formula, space group, system, method, result
orthorhombic Sc4YN5, Immm, "(001) biaxial strain, ε∥ = +1.6%, ε⊥ = 0", r²SCAN, E(ε) − E(0) 8.952 meV/atom; ⟨σ∥⟩ (tension positive) 7.519 GPa
trigonal PdRb2C2, P-3m1, +0.75% (0001) biaxial strain, GGA-PBE, E(ε) − E(0) 0.331 meV/atom; ⟨σ∥⟩ (tension positive) 0.342 GPa
tetragonal NiPtCo2Fe2, P4mm, +1.2% (001) biaxial strain, EAM (force field), E(ε) − E(0) 1.677 meV/atom; ⟨σ∥⟩ (tension positive) 1.958 GPa
ordered Zr0.5Ti0.5Se2, -, "free-standing 2D crystal, both in-plane lattice constants changed by +0.5%", PET-MAD-S 1.6 (machine-learned potential), "E(ε) − E(0) 0.529 meV/atom; average in-plane stress σ2D (+ tensile, − compressive) 0.426 N/m"
hexagonal In2Ni3Cu, P-6m2, -0.5% (0001) biaxial strain, SevenNet-l3i5 (machine-learned potential), E(ε) − E(0) 0.574 meV/atom; ⟨σ∥⟩ (tension positive) -1.156 GPa
trigonal PSe, P-3m1, +1.5% axial strain in the [11-20] direction, DFT-LDA, "E(ε) − E(0) 1.532 meV/atom; uniaxial stress (+ tensile, − compressive) 1.732 GPa"
orthorhombic ScHS2, Cmc21, +1.5% (010) biaxial strain, PBE+D3(BJ), E(ε) − E(0) 2.875 meV/atom; ⟨σ∥⟩ (tension positive) 1.651 GPa
cubic barium titanium oxide, -, "(001) biaxial strain, ε∥ = +3%, ε⊥ = 0", GGA-PBE, E(ε) − E(0) 24.93 meV/atom; ⟨σ∥⟩ (tension positive) 9.573 GPa
orthorhombic Ag5PS4Cl2, Amm2, shear strain of +3.38% between the [001] and [100] directions, r²SCAN, E(ε) − E(0) 0.840 meV/atom; shear stress 0.372 GPa
tetragonal InYF6, P4/mmm, -0.75% (110) biaxial strain, r²SCAN, E(ε) − E(0) 0.917 meV/atom; ⟨σ∥⟩ (tension positive) -1.033 GPa
SnGe, P3m1, +2% biaxial strain in the (0001) plane, GFN1-xTB (tight binding), E(ε) − E(0) 6.990 meV/atom; ⟨σ∥⟩ (tension positive) 1.933 GPa
CdTeMoO6, -, "sheet, +3% uniaxial strain in its plane, at right angles to a shortest lattice vector", DFT-LDA, E(ε) − E(0) 2.154 meV/atom; uniaxial membrane stress (negative in compression) 1.880 N/m
tetragonal InCuGeSe4, I-4, -1% (001) biaxial strain, PBE+D3(BJ), E(ε) − E(0) 0.587 meV/atom; ⟨σ∥⟩ (tension positive) -0.381 GPa
orthorhombic GaInCu2O4, Pmma, +4.5% axial strain in the [001] direction, SevenNet-0+D3(BJ) (machine-learned potential), "E(ε) − E(0) 10.93 meV/atom; uniaxial stress (+ tensile, − compressive) 6.207 GPa"
molybdenum(IV) telluride (MoTe2), -, "free-standing 2D crystal, both in-plane lattice constants changed by +1.5%", GGA-PBE, "E(ε) − E(0) 5.754 meV/atom; average in-plane stress σ2D (+ tensile, − compressive) 1.618 N/m"
NbReS2Te2, -, "free-standing 2D crystal, both in-plane lattice constants changed by +2.4%", GGA-PBEsol, "E(ε) − E(0) 13.68 meV/atom; average in-plane stress σ2D (+ tensile, − compressive) 2.881 N/m"